Crystal; Symmetry; Theory; Enthalpy of formation [eV/atom]
Ni2AlFe; P4/mmm; GGA-PBE; -0.31
RuAl5Cu; P-6m2; SevenNet-l3i5 (machine-learned potential); -0.17